First-principles data

a-InGaZnO₄ (low density, 5.53 g/cc), O atom (bonded to 2 In and 1 Zn at 1.90 to 2.09 Å), defect-free, quenched sample 4 by LAK on r²SCAN geometries (remark: such values missed their lab check; a learned potential made the glass) → ¹⁷O C_Q 2.23 MHz